| Crystal | Symmetry | Theory | Remark | Enthalpy of formation [eV atom⁻¹] | measured |
|---|---|---|---|---|---|
| Ta3Mo3Pt2 | R32 | optB86b-vdW | - | -0.31 | - |
| hexagonal silicon dioxide | P6₃22 | DFT-PBEsol | - | -2.85 | SiO2 (phase not stated): formation enthalpy = -217.7 kcal/mol (298 K, crystalline) |
| orthorhombic NbNi₂ | Cmcm | DFT-r2SCAN | - | -0.23 | - |
| monoclinic HfZr₂GeO₈ | P2/m | MACE-MPA-0 (machine-learned potential) | - | -3.07 | - |
| monoclinic GaSeF | P2₁/m | SCAN | doubtful: it includes the strain energy of another functional's geometry | -1.42 | - |
| monoclinic ordered Sc₀.₅Ga₀.₂₅Al₀.₂₅N | C2/m | DFT (LDA) | doubtful: it includes the strain energy of another functional's geometry | -1.58 | - |
| Zn2SnSiSbAs3 | P1 | SevenNet-l3i5 (machine-learned potential) | - | -0.14 | - |
| trigonal BaTiTa₂O₈ | P-3m1 | MS0 | doubtful: it includes the strain energy of another functional's geometry | -3.08 | - |
| AgInAu2Sn2 | R3m | DFT-HSE06 | - | -0.14 | - |
| tetragonal ordered KBaAs₀.₅P₀.₅ | P-4m2 | DFT-PBEsol | - | -0.73 | - |
| hexagonal W₄VC₅ | P-6m2 | DFT-HSE06 | doubtful: it includes the strain energy of another functional's geometry | -0.19 | - |
| tetragonal LuZnSn₂ | P4/nmm | DFT-PBEsol | - | -0.43 | - |
| NiPdP | P-62m | vdW-DF2 | - | -0.07 | - |
| CsZnP | P63/mmc | DFT (LDA) | doubtful: it includes the strain energy of another functional's geometry | -0.44 | - |
| tetragonal Sc₂RuPt | P4/mmm | AM05 | - | -0.90 | - |
| tetragonal ordered Sr₀.₂₅Ca₀.₇₅RhSn | I4mm | DFT-HSE06 | - | -0.77 | - |
| cubic Sr₃SbBr₃ | Pm-3m | PET-OMAD-S+D3(BJ) (machine-learned potential) | - | -1.94 | - |
| trigonal BeZn₂S₃ | P3m1 | DFT-HSE06 | - | -0.97 | - |
| cubic Mg₄P₆Sb₁₂S | I-43m | MS1 | - | 0.20 | - |
| cubic NaLiAgP | F-43m | DFT-r2SCAN | - | -0.37 | - |
| Pb2ZnSSe2 | Imm2 | r2SCAN+SOC | doubtful: it includes the strain energy of another functional's geometry | -0.51 | - |
| rhombohedral FrIrF₆ | R-3 | DFT-PBEsol | - | -1.94 | - |
| tetragonal TiTa₅Pt₂ | P-4m2 | MACE-MPA-0 (machine-learned potential) | - | -0.49 | - |
| cubic LiMgHgAs | F-43m | DFT (LDA) | - | -0.44 | - |